Computed values

| Formula | Symmetry | Case | Method | Remark | Result | measured |
|---|---|---|---|---|---|---|
| Al2O3: α-Al2O3 with 1 O and 4 H added, in charge state +2, structure 9035f6 | - | - | Our DFT code (PBEsol) | - | ΔE vs. initial structure -2.10 eV | - |
| Ti Σ7(21-30) with Cu | - | - | PBE | - | GB energy 0.458 J/m2; GB segregation energy -0.396 eV per solute; segregation energy of the most weakly bound solute -0.396 eV; excess free volume per unit boundary area 0.391 Å | - |
| β-HfNI | - | - | r2SCAN+D4 | - | atomic volume 20.9 A^3/atom | - |
| HfO2: monoclinic HfO2 with 1 C and 4 H added, in charge state +2, structure 1f9fdb | - | - | Our DFT code (PBEsol) | - | ΔE vs. initial structure 0.47 eV | - |
| tetragonal CsRuRhP2 | I-4m2, no. 119 | - | r2SCAN+rVV10 | - | formation energy -0.84 eV atom⁻¹ | - |
| KAuGe | P63/mmc | - | PBE | - | atomic volume 29.5 A^3/atom | - |
| hexagonal LaScCu4 | P6/mmm, no. 191 | - | r2SCAN | - | atomic volume 18.0 A^3/atom | - |
| BaNi12B6 | R-3m | - | r2SCAN | - | formation energy -0.32 eV atom⁻¹ | - |
| orthorhombic TlCaI3 | Pnma, no. 62 | - | r2SCAN+rVV10 | - | net spin moment 0.00 μB/atom | - |
| monoclinic K2SrHgF6 | P21/c, no. 14 | - | r2SCAN | - | formation energy -2.91 eV atom⁻¹ | - |
| rhombohedral InSnF3 | R-3, no. 148 | - | optB86b-vdW | - | atomic volume 21.8 A^3/atom | - |
| ZnTe–CdTe alloy (40% CdTe) doped with Li to 10^17.25 cm⁻³ and grown at 620 °C at anion share 1 | - | - | Our DFT code (r2SCAN) | in holes, at the solubility limit | log10 of the doping limit in cm⁻³ 20.09 | - |
| GaSe:Cd ([Cd] = 10^17.5 cm⁻³, growth temperature 600 °C, anion share 0) | - | - | HSE06 defect energies | - | acceptor ionization energy EA 0.256 eV | - |
| cubic Cs3Bi | Fm-3m, no. 225 | - | HSE06 | - | calculated bandgap 0.96 eV | band gap 0.55 eV (β) |
| tetragonal KSn2Cl5 | I4/mcm, no. 140 | indium on the tin site | r2SCAN+rVV10, against HSE06's band edges | - | depth of the deepest CTL from the closest band edge 1.75 eV; donor energy level below the bottom of the conduction band 1.99 eV; dopant's acceptor transition level relative to the VBM 1.75 eV | - |
| orthorhombic SrNiGe | Pnma, no. 62 | - | r2SCAN | - | net spin moment 0.00 μB/atom | - |
| recoiling zinc atom in +0.5%-strained GaN | - | - | VASP (LDA) | - | e-beam energy at the onset of atomic displacement 344 keV; Frenkel energy 8.19 eV; energy barrier to the displaced atom's return 0.652 eV; ΔV_rel of the defect pair 12.3 Å^3 | - |
| rhombohedral Re4As6Se3 | R3m, no. 160 | - | r2SCAN | - | ρ 9.41 g cm⁻³; decomposition energy ΔEd (compound minus competing phases) -17 meV/atom; cohesive energy 4.47 eV atom⁻¹; density of states at the Fermi level 0.05 per eV per atom | - |
| tetragonal PbPtS2 | P4212, no. 90 | - | r2SCAN | - | calculated bandgap 0.00 eV | - |
| cubic KHF2 | Pa-3, no. 205 | - | r2SCAN, of the electrons alone | - | index of refraction (n) 1.323; optical birefringence 0.000 | KHF2 (I4/mcm): refractive index 1.342 (single crystal, at 589 nm, along c) |
| orthorhombic HfMoGe(103) surface | Pnma, no. 62 | - | r2SCAN | - | workfunction 4.34 eV | - |
| orthorhombic InAsO4 | Cmcm, no. 63 | - | HSE06 | - | calculated bandgap 3.55 eV | - |
| YbPtBi | F-43m | - | r2SCAN+rVV10 | - | atomic volume 24.7 A^3/atom | - |
| rhombohedral CrZr6I12 | R-3, no. 148 | - | r2SCAN+rVV10 | - | ρ 5.46 g cm⁻³; decomposition energy ΔEd (compound minus competing phases) 1 meV/atom; cohesive energy 4.00 eV atom⁻¹ | - |